First-principles data

With r²SCAN molecular dynamics, we obtain for the recoil ejection of H from the surface of Si$_{0.5}$Ge$_{0.5}$(100)-2×1 passivated with one hydrogen atom per dimer atom (PKA: H with 1 H–Si bond to the surface, depth from topmost atom: 0.08 Å, E$_{PKA}$ = 3.707 eV, direction: outward normal, cell: 1.22 nm², temperature: 0 K, one trajectory) a kinetic energy of the H along the normal (at 2.13 fs) of 2.62 eV, a kinetic energy of the H along the normal (at 4.91 fs) of 1.23 eV, a kinetic energy of the H along the normal (at 9.06 fs) of 0.54 eV and a kinetic energy of the H along the normal (at 14.97 fs) of 0.26 eV. With r²SCAN molecular dynamics, we obtain for the recoil ejection of H from the surface of Si(111):H (one H per top Si atom) plus 3.5 nm⁻² of extra H (outermost H atom with 1 H-Si bond to the surface, 4.112 eV recoil along the outward surface normal, 1.15 nm² cell, 0 K, single trajectory) a kinetic energy of the H along the normal (at 1.98 fs) of 3.28 eV, a kinetic energy of the H along the normal (at 4.35 fs) of 1.88 eV, a kinetic energy of the H along the normal (at 7.54 fs) of 0.86 eV, a kinetic energy of the H along the normal (at 11.76 fs) of 0.44 eV and a kinetic energy of the H along the normal (at 18.93 fs) of 0.22 eV.